Calculated properties

crystal & symmetry & case & theory & remark & result & lab value \\
\hline
chalcopyrite LiInTe$_{2}$ & - & - & HSE06 & - & theoretical least direct gap 2.26 eV & band gap 1.46 eV (chalcopyrite) \\
GeNbSe & P4/nmm & - & r2SCAN & - & bulk modulus 49 GPa & - \\
Ba$_{2}$FeSbS$_{5}$ & Pnma & - & PBEsol+U, on the structure from r2SCAN+rVV10 & - & electronic permittivity 7.33 & - \\
ZnSi$_{2}$PN$_{5}$ & P2$_{1}$ & - & HSE06 & - & theoretical least direct gap 5.46 eV & - \\
PbMnO$_{3}$ & P6$_{3}$/mmc & - & r2SCAN+U & - & shear modulus 67 GPa; Young's modulus 173 GPa & - \\
CuCrO$_{4}$ & Cmcm & - & r2SCAN+U & - & lowest optical vibration at Γ 103 cm⁻¹ & - \\
Li$_{2}$CaO(112) & P4/nmm & - & r2SCAN & perhaps lowered by a distortion & surface energy 0.6 J/m2 & - \\
Cd$_{2}$NiO$_{4}$ & P4$_{1}$22 & temperature: 600, bands: hse06, carriers: holes, doping: 19 & strained cells' stresses (r2SCAN+U) & - & longitudinal modulus, as AMSET was given it 185 GPa & - \\
Ga$_{3}$AlN$_{4}$ & P6$_{3}$mc & - & G0W0 with spin-orbit coupling & - & theoretical band gap 4.2 eV & Al0.25Ga0.75N (alloy): optical gap 4.2 eV (film, nanostructure, 10 K, approximate absorption edge, waveguide layer in GaN quantum dot heterostructure, photoluminescence excitation) \\
Ba$_{6}$Bi$_{3}$O$_{2}$ & I4/mmm & - & r2SCAN+rVV10 & - & net moment 0.0 μB/atom & - \\
MnAlAsO$_{6}$ & P312 & temperature: 300 & Boltzmann equation in PET-OMat, on a structure that the potential relaxed and DFT didn't & - & mean lattice thermal conductivity at 300 K by the Boltzmann equation in a learned potential 16.61 W/(m K); lattice thermal conductivity in its best direction at 300 K by the Boltzmann equation in a learned potential 18.24 W/(m K); lattice thermal conductivity in its worst direction at 300 K by the Boltzmann equation in a learned potential 13.34 W/(m K); ratio of the best direction's lattice thermal conductivity to the worst's at 300 K by the Boltzmann equation in a learned potential 1.37; mean lattice thermal conductivity with one isotope of each element at 300 K by the Boltzmann equation in a learned potential 16.62 W/(m K); mean width of the phonons, as a share of their frequency, at 300 K by the Boltzmann equation in a learned potential 1.02 % & - \\
YNbN2 & P63/mmc & temperature: 300, mass of: N, mass: 28.0 & Boltzmann equation in r2SCAN, with N's mass set to 28 & without scattering by electrons & lattice thermal conductivity along b at 300 K by the Boltzmann equation in r2SCAN, with one element's mass changed 39.07 W/(m K); lattice thermal conductivity along c at 300 K by the Boltzmann equation in r2SCAN, with one element's mass changed 33.16 W/(m K) & - \\
HgAs$_{2}$(201) & P4$_{3}$2$_{1}$2 & - & r2SCAN & - & surface energy 0.4 J/m2 & - \\
Y3AlSi5 & I41md & spin-orbit: if heavy & isotropic Eliashberg theory in r2SCAN & - & superconducting temperature by isotropic Eliashberg theory in r2SCAN, with any correction for spin-orbit coupling 5.4 K & - \\
AlVO$_{4}$ & Imma & - & HSE06 & - & theoretical band gap 2.6 eV & - \\
Mn$_{2}$Ge & Pnma & - & r2SCAN & - & shear modulus 39 GPa; Young's modulus 98 GPa & - \\